Computed values

rhombohedral ordered Mg0.625Zn0.375O in R3m, #160, fluorine dopant on an oxygen site (F_O) (site 3 of 8), 4.17% F doping
functional: GGA-PBE
remark: doubtful
M_tot per cell: 0.000 Bohr magnetons
highest spin moment of any atom: 0.000 Bohr magnetons